Formula; System; Method; Remark; Upper-bound log10 k(p→∞) at 200 °C, with k in s⁻¹; Upper-bound log10 k(p→∞) at 300 °C, with k in s⁻¹; Upper-bound log10 k(p→∞) at 400 °C, with k in s⁻¹
gas-phase reaction Ca(acac)2 → Ca(acac) + acac; acac: acetylacetonato; a collision-limit estimate on ωB97M(2)//PBE0-D3(BJ); not checked against measurements; -35.5; -25.7; -18.8
gas-phase reaction Zn(OH)2 → Zn(OH) + OH; -; a collision-limit estimate on ωB97M(2)//PBE0-D3(BJ); not checked against measurements; -28.2; -20.3; -14.7